DFT results

Task: estimate the rev-vdW-DF2 result for Sn(NMe2)4 adsorbed on W(110), with half a layer of O in threefold hollows (2×1) (molecular adsorption, coverage 0.88 nm⁻²) (remark: at best metastable, as a reacted form is lower in r2SCAN+rVV10).
Answer: d_min(N_ads-W_surf) 2.33 angstrom